| compound | case | functional | remark | result |
|---|---|---|---|---|
| aqueous Si–N bond hydrolysis in the silicon nitride model cluster Si(NH₂)₃-N(SiH₃)₂ with assistance from H₂PO₄⁻ | 3 additional explicit water molecules, 1 M etchant, associative mechanism | PBE0-D3(BJ)/SMD//B3LYP-D4 | this method missed its lab check | G_rel of the 4th TS (Si–N bond-breaking step, 25 °C, separated reactants as reference) 22.7 kJ/mol; Gibbs free energy of the product complex relative to the separated reactants at 25 °C -68.3 kJ/mol |
| aqueous-phase rupture of the Si–O linkage in SiF₃-OGe(OH)₃, a cluster mimicking the oxide on SiGe, by the OH⁻ anion | 3 additional explicit water molecules, 1 M etchant, associative mechanism | ωB97M-V/SMD//B3LYP-D4 | this method missed its lab check; the vibrations don't confirm a saddle | G_rel of the 4th TS (Si–O bond-breaking step, 25 °C, separated reactants as reference) -28.7 kJ/mol |